First-principles data

Sc2Ge2Te5 (P3m1, No. 156), P3m1 order with 36% unlike pairs by PET-OMAD-S (machine-learned potential) (remark: doubtful: it includes the strain energy of another functional's geometry) => E − E(P-3m1 order, 29% unlike pairs) -5.244 meV/atom